We ran r2SCAN on HSE06 geometries on Ga on Al's site next to Hf on Al's site in wurtzite AlN (P63mc) (charge 0, spin 1/2, about C1 symmetry, nucleus: Al with 4 N at 1.90 to 1.92 Å, 2.97 Å from the atom with the most spin) (remark: the isotropic part lacks core polarization) and found that its a_iso(²⁷Al) is 11.5 MHz and its b(²⁷Al) = (A∥ − A_iso)/2 is 8.18 MHz.
When N_O–v_Al in θ-Al2O3 (charge -3, spin 1/2, on the Al site with 4 O at a mean 1.77 Å and the O site with 3 Al at a mean 1.83 Å, about Cs symmetry, nucleus: Al with 6 O at 1.84 to 1.97 Å, part of the defect, 3.87 Å from the atom with the most spin) is calculated with PBEsol on HSE06 geometries (remark: the isotropic part lacks core polarization), the a_iso(²⁷Al) is -0.06 MHz and the b(²⁷Al) = (A∥ − A_iso)/2 is 0.38 MHz.